With DD-r2SCAN, we obtain for a vanadium substitutional on hafnium in monoclinic hafnium oxide in No. 14 (M_tot = 0 μ_B at q = +1, M_tot = 1 μ_B at q = 0) (remark: such values missed their lab check) a vertical emission energy if radiative (electron capture at charge +1) of 3.47 eV and a vertical photoionization energy (electron release from charge 0) of 5.79 eV.